Computed values

compound  case  method  remark  result
Te-doped 3C-SiC (F-43m) with 3.7% of the Si sites substituted (1.8×10²¹ cm⁻³)  periodic array of neutral dopants, at the undoped r2SCAN lattice, site symmetry -43m, no spin-orbit coupling  HSE06 on r²SCAN geometries  this method missed its lab check; another form is close in energy, and other methods may prefer it; the Fermi level is uncertain  EF − EV 3.107 eV
P63mc 4H-SiC with 1.56% substitution of Si by Sb (7.6×10²⁰ cm⁻³)  periodic array of neutral dopants, site beside 4 C (hexagonal), at the undoped r2SCAN lattice, site symmetry 3m, no spin-orbit coupling  HSE06 on r²SCAN geometries  this method missed its lab check; another form is close in energy, and other methods may prefer it  EF − EV 3.374 eV; electron conductivity effective mass 0.412 m_0; unscreened plasma frequency 1.59 eV
monoclinic Ga₂O₃ (β phase, C2/m) with a substitutional F density of 9.5×10²⁰/cm³ (1.67% of the O lattice sites)  periodic array of neutral dopants, site beside 3 Ga (1 of them tetrahedral), at the undoped r2SCAN lattice, site symmetry m, no spin-orbit coupling  TASK on r²SCAN geometries  the same calculation in HSE06 missed its lab check; another form is close in energy, and other methods may prefer it  EF − EV 4.947 eV; doping-induced increase in optical bandgap 0.899 eV; electron conductivity effective mass 0.440 m_0; unscreened plasma frequency 1.73 eV
heavily silicon-doped ZnO (P63mc, 6.25% of the zinc replaced, 2.6×10²¹ dopant atoms/cm³)  periodic array of neutral dopants, at the undoped r2SCAN lattice, no spin-orbit coupling  LAK on r²SCAN geometries  the same calculation in HSE06 missed its lab check; the Fermi level is uncertain  EF − EV 3.432 eV; doping-induced increase in optical bandgap 2.313 eV
antimony-doped SnO₂ (P42/mnm) with [Sb_Sn] = 5.7×10²⁰ cm⁻³ (2.08% of that sublattice)  periodic array of neutral dopants, at the undoped r2SCAN lattice, no spin-orbit coupling  LAK on r²SCAN geometries  the same calculation in HSE06 missed its lab check  EF − EV 2.955 eV; doping-induced increase in optical bandgap 0.899 eV; electron conductivity effective mass 0.352 m_0; unscreened plasma frequency 1.50 eV
ZnO (P63mc) with Ge on 2.78% of the Zn sites (1.2×10²¹ cm⁻³)  periodic array of neutral dopants, at the undoped r2SCAN lattice, no spin-orbit coupling  r²SCAN  the same calculation in HSE06 missed its lab check; the Fermi level is uncertain  EF − EV 2.718 eV; doping-induced increase in optical bandgap 1.698 eV
N-doped 3C-SiC (F-43m) with 6.25% of the C sites substituted (3.0×10²¹ cm⁻³)  periodic array of neutral dopants, at the undoped r2SCAN lattice, no spin-orbit coupling  r²SCAN  the same calculation in HSE06 missed its lab check; the Fermi level is uncertain  EF − EV 2.700 eV
P-doped 3C-SiC (F-43m) with 3.7% of the C sites substituted (1.8×10²¹ cm⁻³)  periodic array of neutral dopants, at the undoped r2SCAN lattice, no spin-orbit coupling  LAK on r²SCAN geometries  the same calculation in HSE06 missed its lab check  EF − EV 2.605 eV; electron conductivity effective mass 0.389 m_0; unscreened plasma frequency 2.52 eV
S-substituted InP (F-43m, P-site dopant fraction 6.25%, dopant concentration 1.2×10²¹ cm⁻³)  periodic array of neutral dopants, at the undoped r2SCAN+rVV10 lattice, no spin-orbit coupling  HSE06 on r²SCAN geometries  this method missed its lab check; the sampled k-points may miss some valleys  EF − EV 2.384 eV; doping-induced increase in optical bandgap 1.127 eV; electron conductivity effective mass 0.289 m_0; unscreened plasma frequency 2.42 eV
P63mc 4H-SiC with 0.781% substitution of Si by As (3.8×10²⁰ cm⁻³)  periodic array of neutral dopants, site beside 4 C (quasi-cubic), at the undoped r2SCAN lattice, site symmetry 3m, no spin-orbit coupling  r²SCAN  the same calculation in HSE06 missed its lab check; another form is close in energy, and other methods may prefer it; the Fermi level is uncertain  EF − EV 2.784 eV
R3m-structured InGaZnO₄ with 7.7×10²⁰ Zr atoms per cubic centimeter in place of 6.25% of its Zn atoms  crystal with Ga and Zn in separate layers, periodic array of neutral dopants, at the undoped r2SCAN lattice, no spin-orbit coupling  TASK on r²SCAN geometries  the same calculation in HSE06 missed its lab check  EF − EV 3.994 eV; doping-induced increase in optical bandgap 1.357 eV; electron conductivity effective mass 0.509 m_0; unscreened plasma frequency 2.04 eV
fluorine-doped SnO₂ (P42/mnm) with [F_O] = 8.6×10²⁰ cm⁻³ (1.56% of that sublattice)  periodic array of neutral dopants, at the undoped r2SCAN lattice, no spin-orbit coupling  r²SCAN  the same calculation in HSE06 missed its lab check  EF − EV 2.841 eV; doping-induced increase in optical bandgap 1.218 eV; electron conductivity effective mass 0.379 m_0; unscreened plasma frequency 1.77 eV